We ran transition-state theory on optB88-vdW//r2SCAN+rVV10 (no better than guessing on published processes) on the initial uptake of bis(cyclopentadienyl)dimethylhafnium after the inhibitor trimethoxy(propyl)silane (100 Pa; a layer with a one-molecule gap in each cell wherever it stays) on clean Cu(111) vs. amorphous SiO2 with 4.1 OH/nm² (precursor at 10 Pa) (remark: r2SCAN+rVV10 missed its lab check on sticking probabilities; first steps on ideal surfaces, not a film's selectivity; one patch of a glass that a learned potential made; the limits are for a further step that takes 1 s or no time; the slab has a lower form; this approach missed its lab check on selectivity; uptake on Cu(111) may be too high) and found that its lower limit of log10 of the uptake rate on Cu(111) over that on SiO2 (150 °C) is -11.8, its lower limit of log10 of the uptake rate on Cu(111) over that on SiO2 (250 °C) is -4.8, its lower limit of log10 of the uptake rate on Cu(111) over that on SiO2 (350 °C) is -3.8, its upper limit of log10 of the uptake rate on Cu(111) over that on SiO2 (150 °C) is -6.1, its upper limit of log10 of the uptake rate on Cu(111) over that on SiO2 (250 °C) is 0.1 and its upper limit of log10 of the uptake rate on Cu(111) over that on SiO2 (350 °C) is 0.3.